Calculated properties

DFT-LDA predicts that hexagonal GaInN2Y4 (space group P-6m2) has a V/N of 19.4 Å^3/atom.